Calculated properties

Within r²SCAN ΔSCF on r²SCAN+rVV10 geometries, an O atom (in Cl2HOV; bonded to H and V; donating an H bond to O) of the adsorbed product of the step O-VCl3* + H2O → O-VCl2(OH)* + HCl (earlier: VCl4 binds at O-H and loses Cl as HCl) on α-cristobalite SiO2(101) with 4.9 single silanols per nm² (coverage 0.61 per nm²) (remark: its lab check passed, but had no case like this; the product may have lower forms) is found to have a core-level O 1s binding energy (from the vacuum level of the adsorbate-free surface, calibrated to one measured line) of 537.48 eV, a core-level O 1s binding-energy shift (relative to the substrate's own line) of -0.49 eV, an initial-state part of the O 1s shift (relative to the substrate's own line) of 0.44 eV and a final-state (screening) part of the O 1s shift (relative to the substrate's own line) of -0.93 eV. A surface O atom (bonded to Hf, and to Si of the adsorbate; accepting an H bond from O; level with the adsorbate-free surface's top heavy atom) beside the adsorbed product of the step O-H* + SiH3(NSi2H6) → O-SiH3* + disilazane on hydroxylated monoclinic HfO2(-111), with 2.3 terminal OH and 2.3 bridging OH per nm² (coverage 0.76 per nm²) was studied in r²SCAN ΔSCF on r²SCAN+rVV10 geometries (remark: its lab check passed, but had no case like this; the product may have lower forms), where its core-level O 1s binding energy (from the vacuum level of the adsorbate-free surface, calibrated to one measured line) equals 535.35 eV, its core-level O 1s binding-energy shift (relative to the substrate's own line) equals 0.14 eV, its initial-state part of the O 1s shift (relative to the substrate's own line) equals -0.45 eV and its final-state (screening) part of the O 1s shift (relative to the substrate's own line) equals 0.59 eV.